product complex of the gas-phase protolysis Hf(N(CH3)2)4 + (CH3)3CNH2 → Hf((CH3)3CNH)(N(CH3)2)3 + HN(CH3)2, in the singlet electronic state / ωB97X-D3(BJ) / H-N distance (bond that the reaction forms) 1.02 Å / H-N Mayer bond order (bond that the reaction forms) 0.94
gas-phase silylation Ru(Me-amd)2(CO)2 + SiH2Cl2 → Ru(Me-amd)(SiHCl2)(CO)2 + HMe-amd, HMe-amd: N,N'-dimethylacetamidine, Me-amd: N,N'-dimethylacetamidinate / ωB97X-D3(BJ) / H-N distance (new bond in the second product) 1.00 Å / H-N Mayer bond order (new bond in the second product) 0.97
the transition state of the gas-phase protolysis Sc(Me-amd)3 + H2O2 → Sc(Me-amd)2(OOH) + HMe-amd, singlet path; HMe-amd: N,N'-dimethylacetamidine, Me-amd: N,N'-dimethylacetamidinate / ωB97X-D3(BJ) / H-N distance (forming bond) 1.38 Å / H-N Mayer bond order (forming bond) 0.28
activated complex in the gas-phase addition reaction between RuOF4 and N2H4 that gives Ru(NH2NH)(OH)F4, reaction path with spin multiplicity 1 / ωB97X-D3(BJ) (remark: spin-contaminated) / H-N distance (breaking bond) 1.84 Å / H-N Mayer bond order (breaking bond) 0.08 / Ru-N distance (forming bond) 2.83 Å / Ru-N Mayer bond order (forming bond) 0.19 / H-O distance (forming bond) 1.00 Å / H-O Mayer bond order (forming bond) 0.84
transition state of the gas-phase protolysis Ta((CH3)3CN)(N(CH3)2)3 + CH3OH → Ta((CH3)3CN)(N(CH3)2)2(CH3O) + HN(CH3)2, reaction path with spin multiplicity 1 / ωB97X-D3(BJ) / H-N distance (forming bond) 1.38 Å / H-N Mayer bond order (forming bond) 0.34